Calculated properties

With HSE06-D3(BJ)//r2SCAN+rVV10, we obtain for the etch step (*Si)2SiBr2 + HCl(g) → (*Si)SiBr2Cl + *SiH (HCl breaking the Si-Si back bond; once the site has reacted with 1 Br2) on (100) silicon with a 2×1 dimer reconstruction and every dimer atom singly Br-terminated (1.18 nm² cell) (remark: includes the strain of a crowded layer; its k-points omit Γ, so the gap may be too wide; one ligand starts as a bridge to another atom) a theoretical band gap of the thin slab before the reaction step, including surface states of 1.85 eV, a slab HOMO energy vs. vacuum before the reaction step of -6.13 eV, a lowest unoccupied level of the slab relative to the vacuum level before reaction of -4.28 eV, a theoretical thin-slab band gap including surface states at the transition state of 1.74 eV and a theoretical HOMO–LUMO gap of the thin slab with the reaction products adsorbed, including surface states of 2.05 eV.

Calculations on the etch step (*Si)GeH3 + H(g) → *Si• + GeH4(g) (H• breaking the last Ge-Si back bond, from the Ge side; once the site has reacted with 2 H2) on Si0.5Ge0.5(100)-(2×1), with one H on each dimer atom (at a site with one Ge that starts bonded to H at 1.53, H at 1.53, H at 1.54 and Si at 2.40 Å, whose 2.40 Å bond breaks, 1.22 nm² cell) with HSE06-D3(BJ)//r2SCAN+rVV10 (remark: its k-points omit Γ, so the gap may be too wide; may include the relief of strain in an etched pit; one random arrangement of the alloy) yield a theoretical band gap E_g of the thin slab after reaction (surface states included, any gas-phase product removed) of 1.08 eV, an E_HOMO of the reacted slab (E_vac = 0, any gas product removed) of -4.90 eV and a bottom of the slab's unoccupied states relative to vacuum at the end of the step, with any evolved gas removed of -3.82 eV.

Calculations on the etch step *NH2 + *NH → *N + NH3(g) (NH3 forming from NH2 and a neighbouring NH; once the site has reacted with 3 HBr) on uncovered (0001) surface of beta-phase Si3N4 (1.50 nm² cell) with r2SCAN+rVV10 (remark: the surface is metastable, as it has a lower form) yield a theoretical thin-slab band gap including surface states at the transition state of 2.60 eV and a theoretical band gap E_g of the thin slab after reaction (surface states included, any gas-phase product removed) of 2.09 eV.

With HSE06-D3(BJ)//r2SCAN+rVV10, we obtain for the reaction O-Zr(C5H5)(NMe2)2* + H2 → O-ZrH(C5H5)(NMe2)* + HNMe2 (co-reactant's ligand exchange; following O-H* + ZrCp(NMe2)3 → O-Zr(C5H5)(NMe2)2* + HNMe2; the grafted Zr is bonded to one O of the surface) on α-cristobalite SiO2(101) with 4.9 single silanols per nm² (1.63 nm² cell) a theoretical thin-slab band gap including surface states before the reaction of 4.97 eV, a slab HOMO energy vs. vacuum before reaction of -5.95 eV, a slab LUMO energy relative to vacuum before the reaction step of -0.98 eV and a theoretical band gap of the thin slab at the transition state (surface states included) of 4.37 eV.

With HSE06-D3(BJ)//r2SCAN+rVV10, we obtain for the etch step (*C)3Si• + COF2(g) → (*C)3SiF + COF(g) (the dangling bond taking F from COF2) on 4H-SiC(0001) with a single hydrogen atom chemisorbed on each first-layer Si atom (0.98 nm² cell) (remark: on the hexagonally stacked one of this polytype's two terraces) a theoretical band gap of the thin slab before the reaction step, including surface states of 2.21 eV, a slab HOMO energy vs. vacuum before the reaction step of -5.63 eV, a lowest unoccupied level of the slab relative to the vacuum level before reaction of -3.42 eV, a theoretical thin-slab band gap including surface states at the transition state of 1.11 eV, a theoretical band gap E_g of the thin slab after reaction (surface states included, any gas-phase product removed) of 3.42 eV and an E_HOMO of the reacted slab (E_vac = 0, any gas product removed) of -6.71 eV.

With r2SCAN+rVV10, we obtain for the reaction O-H* + AlBr3 → O-AlBr2* + HBr (first ligand exchange) on hydroxylated monoclinic HfO2(-111), with 2.3 terminal OH and 2.3 bridging OH per nm² (1.31 nm² cell) (remark: other bonds change too; the saddle covers only part of the step; the saddle may be that of another motion) a theoretical band gap of the thin slab at the transition state (surface states included) of 4.17 eV.

Calculations on the reaction As(CH3)3(g) → As(CH3)2* + CH3* (dissociative adsorption; As(CH3)2 goes to the P atom and CH3 to the In atom) at the two atoms of one dimer (bare In and bare P) on clean InP(001)-(2×4), heterodimer-terminated (2.77 nm² cell) with HSE06-D3(BJ)//r2SCAN+rVV10 (remark: its k-points omit Γ, so the gap may be too wide) yield a theoretical thin-slab band gap including surface states before the reaction of 1.69 eV, a slab HOMO energy vs. vacuum before reaction of -4.76 eV, a slab LUMO energy relative to vacuum before the reaction step of -3.08 eV, a theoretical band gap of the thin slab at the transition state (surface states included) of 1.31 eV and a theoretical HOMO–LUMO gap of the thin slab with adsorbed reaction products (including surface states) of 1.70 eV.

With HSE06-D3(BJ)//r2SCAN+rVV10, we obtain for the etch step (*Ge)2GeBr2 → the surface without it + GeBr2(g) (GeBr2 leaving; once the site has reacted with 1 Br2) on (100) germanium with a 2×1 dimer reconstruction and every dimer atom singly Br-terminated (1.28 nm² cell) (remark: includes the strain of a crowded layer; its k-points omit Γ, so the gap may be too wide; one ligand starts as a bridge to another atom) a theoretical band gap of the thin slab before the reaction step, including surface states of 1.41 eV, a slab HOMO energy vs. vacuum before the reaction step of -6.20 eV and a lowest unoccupied level of the slab relative to the vacuum level before reaction of -4.79 eV.

With HSE06-D3(BJ)//r2SCAN+rVV10, we obtain for the reaction NH2* + N2H4 → NHNH2* + NH3 (surface group's replacement) on amorphous Si2N2O with 1.7 NH2, 3.4 OH and 3.4 NH per nm² (1.18 nm² cell) (remark: one patch of a glass that a learned potential made) a theoretical thin-slab band gap including surface states before the reaction of 5.19 eV, a slab HOMO energy vs. vacuum before reaction of -6.25 eV, a slab LUMO energy relative to vacuum before the reaction step of -1.06 eV and a theoretical band gap of the thin slab at the transition state (surface states included) of 4.96 eV.

With HSE06-D3(BJ)//r2SCAN+rVV10, we obtain for the etch step *Al + *OH + HF(g) + NH3(g) → *Al-F + H2O(g) + NH3(g) (HF turning OH into H2O, with NH3 as the proton's relay) on AlN(10-10) with each topmost Al capped by one OH and each topmost N by one H (0.93 nm² cell) (remark: the saddle covers only a later part of the step; the surface is metastable, as it has a lower form) a theoretical thin-slab band gap including surface states at the transition state of 5.55 eV.

With HSE06-D3(BJ)//r2SCAN+rVV10, we obtain for the etch step COF2(g) → COF (on 1 In and 1 O) + F (on 2 In), with the surface's In-O parted (COF2 breaking its C-F bond) on bare bixbyite In2O3(111) slab (1.78 nm² cell) a theoretical band gap of the thin slab before the reaction step, including surface states of 2.35 eV, a slab HOMO energy vs. vacuum before the reaction step of -7.22 eV, a lowest unoccupied level of the slab relative to the vacuum level before reaction of -4.87 eV and a theoretical HOMO–LUMO gap of the thin slab with the reaction products adsorbed, including surface states of 2.37 eV.